| compound | space group | case | method | remark | result |
|---|---|---|---|---|---|
| CuTi₂Te₄ | I4₁/amd | substitutional Hf impurity at the Ti site, 1/8 substitution | PET-OMat-S (machine-learned potential) | - | substitution energy E_sub -0.29 eV |
| LuFe₄Ge₂ | P4₂/mnm | (100) facet, thickness t = 10.5 Å | r2SCAN | - | near-Fermi-level density of states (DOS, window half-width ≈ 0.2 eV) 0.809 states/eV per atom; DOS spin polarization near EF -17.98 %; max. atomic spin moment ms 2.691 μB |
| ordered Mg₀.₇₅Cd₀.₂₅Se₀.₂₅Te₀.₇₅ | Amm2 | - | r2SCAN | - | average distance from Mg to its 4 nearest neighbors 2.748 Å |
| CsVCl₆ | F-43m | (110) facet, thickness t = 7.1 Å | PBEsol | - | EA 6.07 eV |
| Nb₂Co₇ | C2/m | (001) facet, thickness t = 11.7 Å | PBEsol | - | work function φ 5.00 eV |
| TiRh₂Al₈ | Immm | neutral Al vacancy (next to 8 Al, 2 Rh and 2 Ti), 33-atom host supercell | r2SCAN | - | average nearest-neighbor outward relaxation at the defect site -0.023 Å; maximum atomic displacement in the host lattice 0.265 Å |
| IrPt | I41/amd | - | r2SCAN | - | length of lattice vector a 3.887 Å; cell length c 7.790 Å; theoretical density 21.86 g/cm³; ⟨dNN⟩ 2.748 Å; minimum atomic pair distance r_min 2.748 Å |
| Sr₂UCu₂S₅ | C2/m | (010) facet, thickness t = 7.8 Å | HSE06 | - | EA 3.73 eV |
| Ti₆Pb₂O | P-3m1 | (10-10) facet, thickness t = 5.1 Å | vdW-DF2 | - | work function φ 4.28 eV |
| In3Te | Pnma | - | PBEsol | - | length of lattice vector a 8.294 Å; lattice parameter b 8.299 Å; cell length c 6.454 Å; theoretical density 7.058 g/cm³; ⟨dNN⟩ 3.029 Å; minimum atomic pair distance r_min 3.019 Å |
| HfSbS₄ | C2/m | 2D sheet, thickness 1 layer | LDA | doubtful: it includes the strain energy of another functional's geometry | formation energy -0.91 eV atom⁻¹ |
| LaTi2Ga4 | I4/mmm | - | r2SCAN | - | atomic volume 18.6 Å³ per atom |
| Mg5ZnIn2 | C2/m | - | LDA | - | near-Fermi-level density of states (DOS, window half-width ≈ 0.4 eV) 0.367 states/eV per atom |
| Mn₃PtS₈ | R-3m | - | r2SCAN+rVV10 | - | directional harmonic mean hole mass ⟨1/mh*⟩⁻¹ 1.456 m₀; max. atomic spin moment ms 3.127 μB |
| Sc₄GeS₃ | I4/mmm | (100) facet, thickness t = 5.2 Å | PBEsol | - | computed energy band gap 0.00 eV |
| Sr₅Al₆ | P-6m2 | neutral Sr vacancy (5-fold site), 33-atom host supercell | r2SCAN+SOC | - | near-Fermi-level density of states (DOS, window half-width ≈ 0.4 eV) 0.626 states/eV per atom |
| Fe4PdNi5 | Pmmm | (110) surface, 8.2 Å film | PBEsol | - | total magnetic moment per atom 1.47 μ_B/atom |
| NbRuIr₂ | P4/mmm | - | HSE06 | - | near-Fermi-level density of states (DOS, window half-width ≈ 0.4 eV) 0.482 states/eV per atom |
| ordered Cd₀.₂₅Hg₀.₇₅Te | R3m | (11-20) facet, thickness t = 11.5 Å | HISS | - | computed minimum direct band gap 1.427 eV |
| Y5PdTe4 | I4/m | - | HSE06 | - | computed energy band gap 0.00 eV |
| ordered LaPdSi₀.₅Ge₁.₅ | Amm2 | - | optB88-vdW | doubtful: it includes the strain energy of another functional's geometry | mixing enthalpy with respect to Cmcm LaPdGe₂ and Cmcm LaPdSi₂ 12.36 meV/atom |
| ordered Al₂Ge₀.₅Si₀.₅O₅ | Amm2 | - | HSE12 | - | computed widest DOS gap near the Fermi level EF 7.175 eV; computed HOMO-LUMO energy gap ΔEHL 7.175 eV |
| InGa3Al4As8 | Pm | neutral As vacancy (site 7 of 8), 64-atom cell, from the pure elements | LDA | doubtful: it includes the strain energy of another functional's geometry | defect formation energy 3.26 eV |
| Pd₇Cu₃ | C2/m | neutral Pd vacancy (site 1 of 4), 30-atom cell, Pd-rich growth conditions | r2SCAN | - | defect formation energy 1.27 eV |